Calculated properties

Pr3Si6N11 (space group P4bm) / r2SCAN+rVV10 (remark: 4f moments left out) / net magnetic moment: 0.00 μB/atom
Y2Ni5Cu5 (space group Pmmm), interstitial H / DFT (r2SCAN) / binding energy of one added H atom: 0.27 eV / volume that one added H atom takes up: 2.1 Å³ / change of the cell's net moment with one H atom added: 0.00 μB
Fe₂RbSe₃ (space group Cmcm, no. 63) / DFT (r2SCAN) / calculated band gap: 1.26 eV
CdAsI (space group Cmcm) / rev-vdW-DF2 / volume: 34.1 Å³/atom
Al₈Cu₄Dy (space group I4/mmm, no. 139), (310) facet / DFT (r2SCAN) / surface energy: 1.34 J/m2
Sn3Te4 (space group R-3m) / r2SCAN+rVV10 / net magnetic moment: 0.00 μB/atom
BeP₂Pb (space group I-42d, no. 122), (116) facet / DFT (r2SCAN) (remark: may be polar) / surface energy: 0.72 J/m2
Ag₈HoLa₇O₁₆ (space group P-1, no. 2) / r2SCANh (remark: 4f levels left out) / calculated band gap with spin-orbit coupling: 3.90 eV
C₅Y₄ (space group Pbam, no. 55) / DFT (r2SCAN) / volume: 16.1 Å³/atom
Ba₄O₁₀Ti₃ (space group Fmm2, no. 42) / HSE06 (on a learned potential's structures, which DFT didn't relax again where its forces were small, with any size correction from that potential's own relaxations, and in HSE06's lattice) (remark: here with no correction for the supercell's size) / migration barrier for O by vacancies along the easiest path, by HSE06: 0.64 eV
In4Se3 (space group Pnnm), neutral In vacancy, In-rich / r2SCAN+rVV10 / formation energy: 0.66 eV
C₄NbTi₅ (space group C2/m, no. 12), Cl at an interstitial site / DFT (r2SCAN) / binding energy of one added Cl atom: 1.27 eV / volume that one added Cl atom takes up: 11.9 Å³ / change of the cell's net moment with one Cl atom added: -1.56 μB
Sr7Cu8GeO16 (space group I4mm) / r2SCAN+U / density: 5.64 g/cm³
Li₂O₁₁Ta₄ (space group R-3c, no. 167) / hybrid DFT (HSE06) / calculated band gap: 5.02 eV
Bi₂MgO₆Ti (space group Pc, no. 7) / r2SCAN+rVV10 / formation energy: -2.31 eV/atom
InPt (space group C2/m, no. 12) / revTPSS / formation energy: -0.48 eV/atom
Zr4Fe2N (space group Fd-3m), (111) surface / DFT (r2SCAN) / surface energy: 1.97 J/m2
IrMn₃Ta₂ (space group R-3m, no. 166), (01-15) facet / DFT (r2SCAN) / work function: 4.33 eV
Co₂₄Mn₅ (space group I-43m, no. 217) / DFT (r2SCAN) / bulk modulus: 192 GPa
ordered Hf₀.₅Ti₀.₅Se₂ (space group P2/m, no. 10) / optB86b-vdW / density: 6.47 g/cm³ / energy above competing phases: 16 meV/atom / states at Fermi level: 0.18 per eV per atom
Ca5Ge3O11 (space group P-1), (100) surface / DFT (r2SCAN) / surface energy: 0.83 J/m2
thortveitite-type Ge₂In₂O₇ / G0W0 from r2SCAN (with r2SCAN's spin-orbit coupling added) / calculated least direct gap by G0W0 with spin-orbit coupling: 4.54 eV / calculated excess of the least direct gap over the band gap by G0W0 with spin-orbit coupling: 0.00 eV
AlW₂ (space group P4₂/mnm, no. 136) / DFT (r2SCAN) / formation energy: -0.05 eV/atom
Cu₂Sc₇Te₂ (space group Imm2, no. 44) / hybrid DFT (HSE06) / calculated band gap: 0.00 eV